DFT results

Y2ScN3 [P-3m1], Mn on Sc's site, in the growth that favours it most
functional: r²SCAN with HSE06 band edges
remark: further charges may be stable
formation energy E_f of the defect with charge +1 for a Fermi level at the top of the valence band: 0.27 eV
formation energy E_f of the defect with charge 0 for a Fermi level at the top of the valence band: 1.15 eV

InAlSb2 [I-42d, no. 122], Al_i, at the chemical potential limit most favorable to the defect
functional: r²SCAN+rVV10 with HSE06 band edges
formation energy E_f of the defect with charge +2 for a Fermi level at the top of the valence band: 1.46 eV
formation energy E_f of the defect with charge +1 for a Fermi level at the top of the valence band: 1.25 eV
formation energy E_f of the defect with charge -1 for a Fermi level at the top of the valence band: 3.51 eV
formation energy E_f of the defect with charge -2 for a Fermi level at the top of the valence band: 5.50 eV

C11H13ClN2O2 [P21], H vacancy, site 2a at 0.18 0.02 0.57, in equilibrium with the phases into which the crystal would decompose
functional: r²SCAN+rVV10 with HSE06 band edges
formation energy E_f of the defect with charge +1 for a Fermi level at the top of the valence band: 1.77 eV

tin niobate [C2/c, no. 15], V_Nb, at the chemical potential limit most favorable to the defect
functional: r²SCAN with HSE06 band edges
formation energy E_f of the defect with charge -1 for a Fermi level at the top of the valence band: 5.24 eV
formation energy E_f of the defect with charge -3 for a Fermi level at the top of the valence band: 7.50 eV
formation energy E_f of the defect with charge -5 for a Fermi level at the top of the valence band: 10.97 eV

rock-salt ScN [Fm-3m], S on N's site, in the growth that favours it most
functional: r²SCAN with HSE06 band edges
remark: further charges may be stable
formation energy E_f of the defect with charge +1 for a Fermi level at the top of the valence band: 0.06 eV
formation energy E_f of the defect with charge 0 for a Fermi level at the top of the valence band: 0.97 eV

Sn2TeSe6 [C2/m, no. 12], Te_i, at the chemical potential limit most favorable to the defect
functional: r²SCAN+rVV10 with HSE06 band edges
remark: further charges may be stable
formation energy E_f of the defect with charge +3 for a Fermi level at the top of the valence band: 0.21 eV
formation energy E_f of the defect with charge +2 for a Fermi level at the top of the valence band: 0.27 eV

La3YO6 [Ia-3, no. 206], Y_La, at the chemical potential limit most favorable to the defect
functional: r²SCAN with HSE06 band edges
formation energy E_f of the defect with charge +2 for a Fermi level at the top of the valence band: -0.75 eV

hafnium titanate [I41/a, no. 88], Nb_Hf, at the chemical potential limit most favorable to the defect
functional: r²SCAN with HSE06 band edges
remark: further charges may be stable
formation energy E_f of the defect with charge +1 for a Fermi level at the top of the valence band: -2.98 eV
formation energy E_f of the defect with charge 0 for a Fermi level at the top of the valence band: 0.64 eV

Al6C3N2 [R-3m], B on C's site, site 3a at 0 0 0, in the growth that favours it most
functional: r²SCAN with HSE06 band edges
remark: Its formation energy is below zero at every Fermi level, so either the crystal takes up this defect in bulk, or a competing phase that would limit it isn't listed
formation energy E_f of the defect with charge 0 for a Fermi level at the top of the valence band: -0.28 eV
formation energy E_f of the defect with charge -1 for a Fermi level at the top of the valence band: -0.12 eV

Li2HfO3 [C2/c], Al on Hf's site, in the growth that favours it most
functional: r²SCAN with HSE06 band edges
formation energy E_f of the defect with charge 0 for a Fermi level at the top of the valence band: 1.47 eV
formation energy E_f of the defect with charge -1 for a Fermi level at the top of the valence band: 2.92 eV

Ba2ZnSi2O7 [C2/c, no. 15], Mn_Zn, at the chemical potential limit most favorable to the defect
functional: r²SCAN with HSE06 band edges
remark: further charges may be stable
formation energy E_f of the defect with charge 0 for a Fermi level at the top of the valence band: 0.08 eV

CaAl2SiO6 [Cc], Ca vacancy, in the growth that favours it most
functional: r²SCAN with HSE06 band edges
formation energy E_f of the defect with charge +1 for a Fermi level at the top of the valence band: 3.78 eV

tin(II) oxide carbodiimide [Pccn, no. 56], Sb_Sn, chemical potential limit: equilibrium with host decomposition phases
functional: r²SCAN with HSE06 band edges
remark: further charges may be stable
formation energy E_f of the defect with charge +1 for a Fermi level at the top of the valence band: 0.02 eV

BaZrN2 [P4/nmm, no. 129], Ho_Ba, at the chemical potential limit most favorable to the defect
functional: r²SCAN with HSE06 band edges
remark: further charges may be stable
formation energy E_f of the defect with charge +1 for a Fermi level at the top of the valence band: -0.24 eV

hexagonal germanium dioxide, Sb_Ge, at the chemical potential limit most favorable to the defect
functional: r²SCAN with HSE06 band edges
formation energy E_f of the defect with charge +1 for a Fermi level at the top of the valence band: -1.84 eV
formation energy E_f of the defect with charge 0 for a Fermi level at the top of the valence band: 1.98 eV
formation energy E_f of the defect with charge -1 for a Fermi level at the top of the valence band: 5.92 eV

rhombohedral LaOF [R-3m], interstitial F, in the growth that favours it most
functional: r²SCAN with HSE06 band edges
formation energy E_f of the defect with charge +1 for a Fermi level at the top of the valence band: 0.04 eV

HgCd2O3 [R-3m, no. 166], H_i, chemical potential limit: equilibrium with host decomposition phases
functional: r²SCAN with HSE06 band edges
formation energy E_f of the defect with charge +1 for a Fermi level at the top of the valence band: -0.62 eV

AgCuCdSnSe4 [I-4, no. 82], Gd_Cd, at the chemical potential limit most favorable to the defect
functional: r²SCAN+rVV10 with HSE06 band edges
formation energy E_f of the defect with charge +1 for a Fermi level at the top of the valence band: 0.93 eV
formation energy E_f of the defect with charge 0 for a Fermi level at the top of the valence band: 1.53 eV

Sc11Nb3O24 [P1, no. 1], Ti_Nb, Wyckoff site 1a, (x, y, z) = (0.1, 0.58, 0.29), atomic chemical potentials minimizing the defect formation energy
functional: r²SCAN with HSE06 band edges
remark: further charges may be stable
formation energy E_f of the defect with charge 0 for a Fermi level at the top of the valence band: 1.60 eV
formation energy E_f of the defect with charge -1 for a Fermi level at the top of the valence band: 2.50 eV

Ca2V2O7 [C2/m], La on Ca's site, in the growth that favours it most
functional: r²SCAN with HSE06 band edges
remark: further charges may be stable
formation energy E_f of the defect with charge 0 for a Fermi level at the top of the valence band: 0.73 eV

SrSi7N10 [Pc, no. 7], N_i, at the chemical potential limit most favorable to the defect
functional: r²SCAN with HSE06 band edges
formation energy E_f of the defect with charge +3 for a Fermi level at the top of the valence band: 1.43 eV

Ga4Sb3As [P-43m, no. 215], Mn_Ga, at the chemical potential limit most favorable to the defect
functional: r²SCAN+rVV10 with HSE06 band edges
remark: further charges may be stable
formation energy E_f of the defect with charge -1 for a Fermi level at the top of the valence band: 1.06 eV

Ge3O4 [P42/mbc, no. 135], Cl_O, Wyckoff position 8g (0.33, 0.83, 0.25), chemical potential limit giving the lowest defect formation energy
functional: r²SCAN with HSE06 band edges
formation energy E_f of the defect with charge +1 for a Fermi level at the top of the valence band: 0.58 eV

Ag2Ti4O9 [C2/m, no. 12], Al_Ti, 4i site at (0.3, 0, 0.61), in equilibrium with the host's decomposition products
functional: r²SCAN with HSE06 band edges
remark: further charges may be stable
formation energy E_f of the defect with charge 0 for a Fermi level at the top of the valence band: 0.51 eV
formation energy E_f of the defect with charge -1 for a Fermi level at the top of the valence band: 1.26 eV